Calculated properties

[r²SCAN] Y₂Sc₄Ge₃O₂ (001) surface in I4/mmm, Y-terminated, with Ge beneath: Δz of surface Y (positive away from the slab center) = -0.09 Å
[r²SCAN] Co₂Ga₂Sn (011̄1) surface in P3̄m1, Ga-terminated, with Co beneath: Δz of surface Ga (positive away from the slab center) = -0.38 Å
[r²SCAN] Ca3Cu2Zn2P4 in P-3m1, (10-11) surface, ending in Ca (out of CaP) over Cu, P (out of CaP) and P: Δz of surface Ca (positive away from the slab center) = -0.34 Å
[r2SCAN+rVV10] RhBi₃ (001) surface in Pnma, Bi-terminated, with Bi and Bi beneath: Δz of surface Bi (positive away from the slab center) = -0.01 Å
[r²SCAN] NiAsSe in P213, (110) surface, ending in half a plane of Se over Ni2AsSe: Δz of surface Se (positive away from the slab center) = 0.04 Å
[r2SCAN+rVV10] Tl₂HfSe₃ (100) surface in P2₁/m, Tl-terminated, with Se beneath: Δz of surface Tl (positive away from the slab center) = -0.25 Å
[r²SCAN] TiV₂N (101) surface in P4/nmm, TiV-terminated, with N beneath: Δz of surface V (positive away from the slab center) = -0.09 Å, Δz of surface Ti (positive away from the slab center) = -0.22 Å
[r²SCAN] Ca₂LaAg₂Al₇ (0001) surface in R3̄m, terminated by a half-occupied layer of Al, with Ca beneath: Δz of surface Al (positive away from the slab center) = -0.16 Å
[r2SCAN+rVV10] BaAu₂Se₂ (001) surface in I4₁/amd, terminated by a half-occupied layer of Au, with Se beneath: Δz of surface Au (positive away from the slab center) = -2.11 Å
[r²SCAN] AgCuAl₂Se₄ (102) surface in I4̄2m, Se-terminated, with AgCuAl₂Se₂ beneath: Δz of surface Se (positive away from the slab center) = 0.46 Å
[r²SCAN] C14 Laves phase MgZn₂ (101̄1) surface, terminated by a half-occupied layer of Zn, with 2 Zn beneath: Δz of surface Zn (positive away from the slab center) = -0.17 Å
[r²SCAN] GdZnAsO in P4/nmm, (102) surface, ending in ZnO over As: Δz of surface Zn (positive away from the slab center) = -0.25 Å, Δz of surface O (positive away from the slab center) = -0.10 Å